Simulation summary

a-Al$_2$O$_3$ (7.2 OH/nm²), reaction O-H* + RuO4 → O-RuO3(OH)*, 1.11 nm² supercell / rev-vdW-DF2//r2SCAN+rVV10 (remark: not checked against measurements; one patch of a glass that a learned potential made; the slab has a lower form) / reaction energy from the separated reactants to the adsorbed products: -0.16 eV
clean W(110), reaction Mo(C6H6)2 → C12H11Mo* + H* (by C-H scission) at a full inhibitor layer of aniline (bound by aniline → C6H6N* + ½ H2; 2.7 per nm²), less one molecule per cell,, 1.48 nm² supercell / r2SCAN+rVV10 (remark: not checked against measurements; a spectator ligand has slipped on or left its metal; a structure isn't fully relaxed; other bonds change too) / reaction energy from the separated reactants to the adsorbed products: -2.68 eV